DFT results

Compound & System & Theory & Remark & F 1s binding energy (referenced to the vacuum level of the adsorbate-free surface, calibrated to one measured line) [eV] \\
\hline
hydroxyl-terminated α-Al$_2$O$_3$(0001) at a bridging OH coverage of 15.3 nm⁻² & F atom (bonded to 2 Al of the surface) of reacted SnF4 (split into F3HOSn (with OH from the slab, on O) and F (on Al)), surface coverage 0.73 nm⁻² & r2SCAN ΔSCF on r2SCAN+rVV10 geometries & its lab check passed, but had no case like this; other products may be lower & 689.49 \\